Computed values

A neutral Cu_i center in monoclinic BaCuSnSb in P21/m (32-atom cell, from the pure elements) was studied in HSE06 (remark: doubtful: it includes the strain energy of another functional's geometry), where its E_f equals 0.84 eV.
Within PET-OMAD-S (machine-learned potential), a neutral V_Pt center (site 1 of 5) in tetragonal WRhPt14 in P4/mmm (32-atom cell, from the pure elements) is found to have an E_f of 1.07 eV.